Computed values

formula	symmetry	system	theory	result
rhombohedral GeSe	-	-	r²SCAN+rVV10 with independent particles and G0W0's gap	IPA optical dielectric constant 23.53
monoclinic Pb(SCN)2	C2/c	gap: own, wavelength: 589, thickness: 500	r²SCAN with independent particles and r²SCAN's gap	IPA optical dielectric constant 5.59
hexagonal Rb2LiSb	P6_3/mmc	-	r²SCAN with independent particles and r²SCAN's gap	IPA optical dielectric constant 6.53; difference in optical absorption threshold between polarizations 0.52 eV
ZnP2S3	P-1	-	r²SCAN+rVV10 with independent particles and HSE06's gap	IPA optical dielectric constant 7.03; difference in optical absorption threshold between polarizations 1.34 eV; photovoltaic efficiency limit for an absorber thickness of 500 nm 27.9 %; α(589 nm) 2.90 per μm
orthorhombic Sn2SeS	Pmn2_1	-	r²SCAN with independent particles and vdW-DF3-opt2's gap	IPA optical dielectric constant 16.98; difference in optical absorption threshold between polarizations 0.36 eV
rhombohedral Sr3SbAs	R-3	-	r²SCAN with independent particles and r²SCAN's gap	IPA optical dielectric constant 7.22; difference in optical absorption threshold between polarizations 0.19 eV
Li2TiBr6	P-31m	gap: HSE06, wavelength: 589, thickness: 500	r²SCAN+rVV10 with independent particles and HSE06's gap	IPA optical dielectric constant 4.68
orthorhombic TiSnO4	Cmmm	-	r²SCAN with independent particles and G0W0's gap	IPA optical dielectric constant 4.57
alpha-PdCl2	-	-	an independent-particle absorption spectrum (r²SCAN+rVV10, shifted to HSE06's gap)	IPA optical dielectric constant 4.84; difference in optical absorption threshold between polarizations 0.07 eV; theoretical absorption onset relative to the band gap 0.51 eV
monoclinic GeWO4	P2/c	-	an independent-particle absorption spectrum (r²SCAN+D4, shifted to HSE06's gap)	IPA optical dielectric constant 5.10; reciprocal dispersive power 14.4; difference in optical absorption threshold between polarizations 0.26 eV; α(350 nm) 6.65 per μm; theoretical absorption onset relative to the band gap 0.11 eV
orthorhombic Cs2S2	Immm	-	r²SCAN+rVV10 with independent particles and HSE06's gap	IPA optical dielectric constant 3.23; reciprocal dispersive power 18.0; photovoltaic efficiency limit for an absorber thickness of 500 nm 2.9 %; α(589 nm) 0.00 per μm
trigonal CdTc2O8	P-3m1	-	r²SCAN with independent particles and HSE06's gap	IPA optical dielectric constant 3.78; reciprocal dispersive power 21.0; difference in optical absorption threshold between polarizations 0.03 eV; photovoltaic efficiency limit for an absorber thickness of 500 nm 0.0 %; α(589 nm) 0.00 per μm
tetragonal Rb2RhCl4F	P4/mmm	-	r²SCAN+rVV10 with independent particles and HSE06's gap	IPA optical dielectric constant 3.02; difference in optical absorption threshold between polarizations 0.23 eV; photovoltaic efficiency limit for an absorber thickness of 500 nm 4.1 %; α(589 nm) 0.00 per μm
TiGe2N4	R-3	-	r²SCAN with independent particles and HSE06's gap	IPA optical dielectric constant 5.23; reciprocal dispersive power 21.3; difference in optical absorption threshold between polarizations 0.12 eV; α(589 nm) 0.00 per μm
spinel CdIn2O4	Fd-3m	-	an independent-particle absorption spectrum (r²SCAN, shifted to HSE06's gap)	IPA optical dielectric constant 3.98; zero-frequency birefringence at the independent-particle level 0.000; independent-particle refractive index in the long-wavelength limit 1.99; difference in optical absorption threshold between polarizations 0.00 eV; theoretical absorption onset relative to the band gap 0.41 eV
monoclinic Ga2TeSe2	Cc	-	r²SCAN+rVV10 with independent particles and r²SCAN+rVV10's gap	IPA optical dielectric constant 8.48; difference in optical absorption threshold between polarizations 0.15 eV